crystal	system	functional	remark	result
adsorbed HI on Al-terminated Ni2Al3(10-11)	-	rev-vdW-DF2	some starts fell apart, so it may be short-lived	nearest surface Al distance from adsorbate I 2.92 angstrom; intramolecular I–H bond length of the adsorbed species 1.70 angstrom
SiH2I2 on unpassivated, bare Al(111)	molecular adsorption, coverage 0.91 nm⁻²	r2SCAN+rVV10	-	minimum I-Al distance between adsorbate I and surface Al 2.75 angstrom; minimum Si-Al distance between adsorbate Si and surface Al 2.52 angstrom; largest change in I-Si bond length on adsorption 0.428 angstrom; largest change in Si-H bond length on adsorption 0.010 angstrom